tetragonal ZnCdSr (P4/nmm, tetragonal) | DFT (PBEsol) | N(E) within ~0.2 eV of EF 0.655 states/eV per atom | shear modulus (VRH average) 17.29 GPa | E_Hill 44.75 GPa | elastic constant C11 54.46 GPa | elastic constant C12 23.19 GPa | elastic constant C13 30.10 GPa
rhombohedral ZnRh3La2 (R-3m, rhombohedral) | r2SCAN meta-GGA | formation enthalpy -0.75 eV per atom